First-principles data

Calculations on La<sub>3</sub>Cu<sub>3</sub>Bi<sub>4</sub> (No. 220) with HSE06 yield a net magnetization of 0.00 μB per atom.

Calculations on Sm<sub>2</sub>Hg<sub>2</sub>W<sub>3</sub>O<sub>12</sub>(SO<sub>4</sub>) (No. 1) with r2SCAN+rVV10 (remark: 4f moments left out) yield a net magnetization of 0.00 μB per atom.

Calculations on Hf<sub>4</sub>Sb<sub>5</sub>Te<sub>3</sub> (No. 25) with r2SCAN yield a net magnetization of 0.00 μB per atom.

Calculations on manganese silicon nitride (No. 26) with r2SCAN yield a net magnetization of 0.00 μB per atom.

With r2SCAN+U, we obtain for UWO<sub>6</sub> (No. 148) a net magnetization of 0.00 μB per atom.

With r2SCAN+rVV10, we obtain for Au3Sn5P6 (I-43m) a net magnetization of 0.00 μB per atom.

With r2SCAN, we obtain for BaNi<sub>3</sub>P<sub>7</sub> (No. 160) a net magnetization of 0.00 μB per atom.

Calculations on FeCo<sub>2</sub> (No. 139) with r2SCAN yield a net magnetization of 2.19 μB per atom.